Calculated properties

GaAl6P7 in Cm, -3% biaxial strain in the (010) plane
functional: PBE0
calculated lowest direct bandgap: 2.847 eV

CdSnSeTe in Pm, no. 6, using the SnGeSeTe cell parameters
functional: rev-vdW-DF2
DOS within ~0.2 eV of EF: 0.211 states/eV per atom

Ti3ZrN4Cl4 in Cmm2, no. 35
functional: PBE+D3(BJ)
ΔEf: -1.67 eV per atom

cubic caesium tin iodide in Pm-3m, no. 221, (111)-plane biaxial strain: -0.8%
functional: PBE
mean in-plane normal stress in the tension-positive convention: -0.151 GPa

LaYO3 (lanthanum yttriate) in P-3m1, no. 164, (0001)-plane biaxial strain: +2.4%
functional: LDA
calculated energy band gap: 3.47 eV

MoW3S8 in Imm2, no. 44, (010)-plane biaxial strain: -2%
functional: GFN1-xTB (tight binding)
remark: doubtful
directionally averaged hole effective mass (harmonic mean): 0.821 m0

Mo3WSeTe7, sheet, ε_biax = +0.5% in plane
functional: PBEsol
remark: doubtful
workfunction: 4.55 eV

Sb2Ti2O7 in Fd-3m
functional: PBEsol
ΔEf: -2.19 eV per atom